Calculated properties

Y3GeTe2 in C2/c, No. 15 by r2SCAN+rVV10 → mean Bader charge (Y) 1.70 e, mean Bader charge (Ge) -2.16 e, mean Bader charge (Te) -1.47 e
Cs2CoNbS4 in P-1 by r2SCAN+rVV10 → mean Bader charge (Cs) 0.82 e, mean Bader charge (Co) 0.65 e, mean Bader charge (Nb) 1.78 e, mean Bader charge (S) -1.02 e
TcCl2F5 in P-1, No. 2 by r2SCAN+rVV10 → mean Bader charge (Tc) 2.68 e, mean Bader charge (Cl) 0.07 e, mean Bader charge (F) -0.56 e
Cu2Pd2Ti3As4 in Pm, No. 6 by DFT (r2SCAN) → mean Bader charge (Ti) 1.44 e, mean Bader charge (Pd) -0.45 e, mean Bader charge (Cu) 0.04 e, mean Bader charge (As) -0.87 e
Al3S3I in Pnma, No. 62 by r2SCAN+rVV10 → mean Bader charge (S) -1.59 e, mean Bader charge (I) -0.71 e
KAgPuTe3 in Cmcm by r2SCAN+rVV10 → mean Bader charge (K) 0.81 e, mean Bader charge (Ag) 0.01 e, mean Bader charge (Pu) 1.61 e, mean Bader charge (Te) -0.81 e
SnRh5Mg2Si2 in P4/mbm, No. 127 by DFT (r2SCAN) → mean Bader charge (Mg) 1.65 e, mean Bader charge (Rh) -1.09 e, mean Bader charge (Sn) 0.54 e, mean Bader charge (Si) 0.81 e
MgCaGe2 in Pnma, No. 62 by DFT (r2SCAN) → mean Bader charge (Ca) 1.37 e, mean Bader charge (Mg) 1.52 e, mean Bader charge (Ge) -1.44 e
Sr2PdAgAl4 in Amm2 by DFT (r2SCAN) → mean Bader charge (Sr) 1.34 e, mean Bader charge (Pd) -3.02 e, mean Bader charge (Ag) -2.32 e, mean Bader charge (Al) 0.66 e
Sc5WRu6 in Cmmm by DFT (r2SCAN) → mean Bader charge (Sc) 1.50 e, mean Bader charge (W) 0.60 e, mean Bader charge (Ru) -1.35 e
La3CaSe4 in Pm-3m, No. 221 by r2SCAN+rVV10 → mean Bader charge (Ca) 1.45 e, mean Bader charge (La) 1.56 e, mean Bader charge (Se) -1.53 e
Y4AuPSe2 in P2/m by DFT (r2SCAN) → mean Bader charge (Y) 1.78 e, mean Bader charge (Au) -2.01 e, mean Bader charge (P) -2.04 e, mean Bader charge (Se) -1.53 e
ZnLiCsS2 in I-4m2, No. 119 by DFT (r2SCAN) → mean Bader charge (Cs) 0.81 e, mean Bader charge (Li) 0.87 e, mean Bader charge (Zn) 0.87 e, mean Bader charge (S) -1.28 e
Na2MgSiO4 in Pc by DFT (r2SCAN) → mean Bader charge (Na) 0.87 e, mean Bader charge (Mg) 1.74 e, mean Bader charge (Si) 3.30 e, mean Bader charge (O) -1.70 e
SrLiB9O15 in R3c, No. 161 by DFT (r2SCAN) → mean Bader charge (Li) 0.92 e, mean Bader charge (Sr) 1.76 e, mean Bader charge (B) 2.43 e, mean Bader charge (O) -1.64 e
PbEuO2H2Br2 in Cm, No. 8 by DFT (r2SCAN) → mean Bader charge (Pb) 1.33 e, mean Bader charge (Eu) 1.61 e, mean Bader charge (O) -1.28 e, mean Bader charge (H) 0.57 e, mean Bader charge (Br) -0.76 e
Zn2Ca4Ba in Cmmm, No. 65 by DFT (r2SCAN) → mean Bader charge (Ba) 1.03 e, mean Bader charge (Ca) 0.69 e, mean Bader charge (Zn) -1.74 e
ZnBa8 in Fmmm, No. 69 by DFT (r2SCAN) → mean Bader charge (Ba) 0.22 e, mean Bader charge (Zn) -1.77 e
BaMnP2O8 in P-3, No. 147 by r2SCAN+U → mean Bader charge (Ba) 1.71 e, mean Bader charge (Mn) 2.15 e, mean Bader charge (P) 3.87 e, mean Bader charge (O) -1.45 e
Ag4F3 in Amm2, No. 38 by DFT (r2SCAN) → mean Bader charge (Ag) 0.54 e, mean Bader charge (F) -0.73 e
Ti2Mg2CaO7 in Imm2, No. 44 by DFT (r2SCAN) → mean Bader charge (Ca) 1.64 e, mean Bader charge (Mg) 1.75 e, mean Bader charge (Ti) 2.30 e, mean Bader charge (O) -1.39 e
ZnIrSc2 in P4/mmm, No. 123 by DFT (r2SCAN) → mean Bader charge (Sc) 1.56 e, mean Bader charge (Ir) -1.96 e, mean Bader charge (Zn) -1.16 e
La6As3Se2S in C2/m, No. 12 by r2SCAN+rVV10 → mean Bader charge (La) 1.62 e, mean Bader charge (As) -1.78 e, mean Bader charge (Se) -1.44 e, mean Bader charge (S) -1.51 e
AgKSe in P63/mmc, No. 194 by r2SCAN+rVV10 → mean Bader charge (K) 0.79 e, mean Bader charge (Ag) 0.14 e, mean Bader charge (Se) -0.93 e
SnCdSbAs in Cc, No. 9 by r2SCAN+rVV10 → mean Bader charge (Cd) 0.45 e, mean Bader charge (Sn) 0.61 e, mean Bader charge (Sb) -0.37 e, mean Bader charge (As) -0.68 e
SrCu5 in F-43m by DFT (r2SCAN) → mean Bader charge (Sr) 1.26 e, mean Bader charge (Cu) -0.25 e
MnOF in P41212, No. 92 by r2SCAN+U → mean Bader charge (Mn) 1.93 e, mean Bader charge (O) -1.15 e, mean Bader charge (F) -0.77 e
C16H17ClN2O3 in P-1, No. 2 by r2SCAN+rVV10 → mean Bader charge (C) 0.26 e, mean Bader charge (H) 0.14 e, mean Bader charge (O) -1.26 e, mean Bader charge (N) -1.30 e, mean Bader charge (Cl) -0.25 e
PdNb2Hf2 in I4/mmm, No. 139 by DFT (r2SCAN) → mean Bader charge (Hf) 1.05 e, mean Bader charge (Nb) -0.28 e, mean Bader charge (Pd) -1.55 e
Sc5SbSe4 in Immm by DFT (r2SCAN) → mean Bader charge (Sc) 1.58 e, mean Bader charge (Sb) -1.69 e, mean Bader charge (Se) -1.56 e
RhNiAs6 in C2/m, No. 12 by DFT (r2SCAN) → mean Bader charge (Ni) 0.13 e, mean Bader charge (Rh) -0.13 e, mean Bader charge (As) 0.00 e
VNb14Ta in P4/mmm, No. 123 by DFT (r2SCAN) → mean Bader charge (Ta) -0.20 e, mean Bader charge (Nb) 0.00 e, mean Bader charge (V) 0.20 e